First-principles data

Compound  Method  Remark  Reaction energy for dissociation at 0 K [eV]
gas-phase dissociation Zn(OiPr)2⁻ → Zn(OiPr)⁻ + OiPr  ωB97M-V//ωB97X-D3(BJ)  not checked against measurements  2.34